At the GGA-PBEsol level, tetragonal Hg2GeSiAs4 in I-4, #82 (uniaxial strain ε = -1% along [001]) shows a calculated band gap of 0.00 eV.